Simulation summary

## Cu2I3 (Cc), (010) surface, 6.1 Å film
BEEF-vdW results
DOS within ~0.2 eV of EF: 1.510 states/eV per atom

## Cu4S3Sb4SeTe4 (Pm)
rev-vdW-DF2 results
mean separation ⟨d⟩ between selenium and its 3 closest neighbors: 2.807 Å
mean separation ⟨d⟩ between sulfur and its 3 closest neighbors: 2.688 Å

## CrNaSe2 (R3m)
r2SCAN+rVV10 results
remark: doubtful: it includes the strain energy of another functional's geometry
ΔHf: -1.08 eV/atom

## LiSe2TlZn (C2/m), (010) surface plane, 8.3 Å thick
PET-MAD-S 1.6 (machine-learned potential) results
specific surface energy: 0.37 J m⁻²

## Mg2Rh3W (P4/mmm), Au substitutional on Rh (Au_Rh) (next to 8 Mg and 4 Rh), substitution level 1/12
rev-vdW-DF2 results
remark: doubtful: it includes the strain energy of another functional's geometry
ΔE_sub: -1.20 eV

## AlIn2Sb3 (Cmc2_1), Mg substitutional on Al (Mg_Al), substitution level 1/4
r2SCAN meta-GGA results
remark: doubtful: it includes the strain energy of another functional's geometry
ΔE_sub: -0.85 eV

## CaPd6Y (P4/mmm), Zr substitutional on Ca (Zr_Ca), substitution level 1/4
mBEEF results
DOS within ~0.4 eV of EF: 0.690 states/eV per atom

## Hf2ZrTiN4 (C2/m)
r2SCAN meta-GGA results
shortest nearest-neighbor distance: 2.184 Å

## CdMg2O4Zn (Pm)
RS-DDH results
computed widest gap in the density of states around EF: 3.668 eV
computed electronic gap between occupied and empty levels: 3.668 eV

## CrFe2Mo3 (Amm2)
MACE-MPA-0 (machine-learned potential) results
ΔHf: 0.11 eV/atom

## B2BaO6Pb (R-3), P substitutional on O (P_O), substitution level 1/24
r2SCAN meta-GGA results
total spin magnetic moment of the cell: 1 μB
largest local spin magnetic moment μ_spin: 0.333 μB

## CsLaTe2 (R-3m), (11-20) surface, 4.7 Å film
HSE06 hybrid DFT results
EA: 2.25 eV

## CsLiMgS2 (I-4m2)
SCAN+rVV10 results
harmonic mean of the directional hole effective masses: 1.610 m_0

## CuSbSe (Pnma), (010) surface, 10.2 Å film
r2SCAN meta-GGA results
work function φ: 4.93 eV

## Ba2Mg3Zn (R-3m), Cu substitutional on Mg (Cu_Mg), substitution level 1/12
r2SCAN meta-GGA results
DOS within ~0.4 eV of EF: 0.842 states/eV per atom

## O5Si2Zn (Cmcm), (001) surface plane, 4.9 Å thick
mTASK results
computed electronic band gap: 5.24 eV

## GdPtSi, (110) film, about 7 Å thick, with Au for the outermost Pt
HSE06 hybrid DFT results
work function φ: 3.88 eV

## BaGaLiP2 (C2/m), (100) surface plane, 21.6 Å thick
MS1 results
computed electronic band gap: 0.91 eV

## MgIn2 (I4/mmm), neutral In vacancy, 27-atom cell
DFT-LDA results
DOS within ~0.4 eV of EF: 0.420 states/eV per atom

## Heusler MgNi2Sb, (110) surface plane, 8.6 Å thick
HSE06 hybrid DFT results
remark: doubtful: it includes the strain energy of another functional's geometry
specific surface energy: 0.91 J m⁻²

## In2Al3P5 (C2), Sn substituting for In, 1 in 6
HSE06 hybrid DFT results
computed widest gap in the density of states around EF: 2.107 eV
computed electronic gap between occupied and empty levels: 0.000 eV

## AlTaTi, film, in (10-10) orientation,, ≈8 Å thick, Al → In substitution at the outermost Al sites
HSE06 hybrid DFT results
DOS within ~0.2 eV of EF: 0.495 states/eV per atom

## Y3Ag3Si2Ge (P-62m)
DFT (PBEsol) results
ΔHf: -0.69 eV/atom

## RhNiSi3Ge (Pm)
MACE-MPA-0 (machine-learned potential) results
S-wave velocity of the polycrystalline material: 2.200 km/s
Debye temperature ΘD from the average sound velocity: 300.6 K

## Al3As3InP (P3m1)
DFT-LDA results
computed widest gap in the density of states around EF: 0.924 eV
computed electronic gap between occupied and empty levels: 0.924 eV

## Ba4SbTe2Br (I4/mmm), (100) surface, 10.3 Å film
HSE06 hybrid DFT results
specific surface energy: 0.27 J m⁻²

## Ag3AsS4 (I-42m), (100) surface, 5.6 Å film
r2SCAN meta-GGA results
EA: 4.18 eV

## Pt2Pd7 (P-62m), (10-10) surface, 19.7 Å film
PET-OMAD-S (machine-learned potential) results
specific surface energy: 1.60 J m⁻²

## Zr4TiN5 (I4/m)
vdW-DF2 results
remark: doubtful: it includes the strain energy of another functional's geometry
ΔHf: -1.65 eV/atom

## In2Ga3N5 (Imm2), Cd substituting for Ga (site 2 of 2), 1 in 9
DFT-LDA results
remark: doubtful
total spin magnetic moment of the cell: 0.003 μB
largest local spin magnetic moment μ_spin: 0.000 μB

## AgCu2Sn4 (R-3m)
PET-MAD-S 1.6 (machine-learned potential) results
bulk modulus K: 71 GPa

## KCuH2 (C2/m), Mg substituting for Cu, 1 in 8
r2SCAN meta-GGA results
computed widest gap in the density of states around EF: 1.208 eV
computed electronic gap between occupied and empty levels: 0.000 eV